First-principles data

Calculations on TaCr2 (space group Fd-3m) with MS-PBEl yield a density of states within about 0.4 eV of the Fermi energy of 0.964 states/eV per atom. With WC, we obtain for Sc2Ni8ZnAu (space group P-4m2) (1:1 superlattice) a density of states within about 0.4 eV of the Fermi energy of 0.929 states/eV per atom. With LDA, we obtain for NbCoSi (space group F-43m) an incompressibility of 220 GPa. Calculations on PtGaSi (space group P4/nmm) with r2SCAN-L yield a density of states within about 0.4 eV of the Fermi energy of 0.330 states/eV per atom. With r2SCAN, we obtain for Cs2MoI6 (space group P-3m1) a net magnetization of 0.2 Bohr magnetons per atom. Calculations on WFeCo4 (space group F-43m) with LDA yield a calculated electronic band gap of 0.0 eV. With optB86b-vdW, we obtain for CoN (space group F-43m) (remark: doubtful: it includes the strain energy of another functional's geometry) a formation enthalpy of -0.1 eV per atom. With rev-vdW-DF2, we obtain for RbTlF2 (space group Pmma) (4 + 4 superlattice) a formation enthalpy of -2.2 eV per atom. With PET-OMAD-S (machine-learned potential), we obtain for Ca2Cu2BiSb (space group P-4m2) (2:2 superlattice) a V/N of 23 Å3/atom. Calculations on Ag2PbS3 (space group Cmc21) with MACE-MPA-0 (machine-learned potential) yield a formation enthalpy of -0.1 eV per atom. With HSE06, we obtain for WC-type MoN a density of states within about 0.4 eV of the Fermi energy of 0.447 states/eV per atom. Calculations on AuIn2 (space group I4/mcm) with r2SCAN yield a formation enthalpy of -0.2 eV per atom. Measurements on AuIn2 (Fm-3m) find a formation enthalpy of -18 kcal/mol (298.15 K). With LDA, we obtain for LiTlBr2Cl2 (space group Cm) (1:1 superlattice) a V/N of 24 Å3/atom. With r2SCAN, we obtain for Rh2AlIn (space group Fm-3m) (1 + 1 superlattice) a formation enthalpy of -0.7 eV per atom. Calculations on K2FeRuO6 (space group Fm-3m) (1:1 superlattice) with r2SCAN (remark: doubtful) yield a V/N of 12 Å3/atom. Calculations on CaLaTeSe (space group P4mm) (4 + 4 superlattice) with r2SCAN yield a calculated electronic band gap of 0.0 eV. Calculations on SrAuSnPb (space group Amm2) (1 + 1 superlattice) with r2SCAN yield a mean Pb–neighbor distance (3 nearest neighbors) of 2.862 angstrom. With HSE06, we obtain for MnVRh2 (space group P4/mmm) (2 + 2 superlattice) (remark: not the ground state) a net magnetization of 1.1 Bohr magnetons per atom. Calculations on ErVS4 (space group I41/amd) with PBEsol yield a ρ of 4.168 g/cm^3, an avg. NN distance r_NN of 2.229 angstrom, a cell parameter a of 8.827 angstrom, a cell length c of 7.087 angstrom and a mean V–neighbor distance (4 nearest neighbors) of 2.121 angstrom. With PET-OMat-S (machine-learned potential), we obtain for PdPtNi6 (space group P-6m2) (1:1 superlattice) a Debye temperature (elastic) of 350.9 K. With r2SCAN, we obtain for AgAu6In (space group P-6m2) a formation enthalpy of -0.1 eV per atom. Calculations on ZnCN2 (space group R-3m) with PBEsol yield an elastic stiffness constant C44 of 10.76 GPa, a max. Γ phonon freq. (computed cell) of 2073 cm-1, a median energy of optical transitions of 6.430 eV and a ν_VRH of 0.378. Calculations on HfZrTeSe (space group Pm) (1:1 superlattice) with r2SCAN yield a ρ of 8.790 g/cm^3, an avg. NN distance r_NN of 2.779 angstrom, a cell parameter a of 6.801 angstrom, a unit-cell parameter b of 3.652 angstrom, a cell length c of 7.246 angstrom and a conventional-cell β of 90.39 deg. With r2SCAN, we obtain for MoWFe2Pt4 (space group P4/mmm) (1:1 superlattice) a V/N of 15 Å3/atom.